DFT results

We ran LAK ΔSCF on r2SCAN geometries on an Al atom (bonded to 4 O at 1.79 to 2.08 Å; 1.9 Å from the defect's centre; 2.9 Å into the amorphous Al2O3 from the electrode's outer plane) at an O vacancy (3.7 Å into the amorphous Al2O3 from the electrode's outer plane) in a stack of Mo(110)/a-Al2O3/Mo(110) (+6.2 O/nm²) (remark: atoms' shifts narrowly missed their lab check; one small model of the interface; the stack has a lower, rebuilt form; a final state screened by an electron from the metal, up to 1 eV under the poorly screened one; the oxide's binding energies are probably too high) and found that its Al 2p BE (vs. E_F, calibrated to one measured line) is 75.15 eV.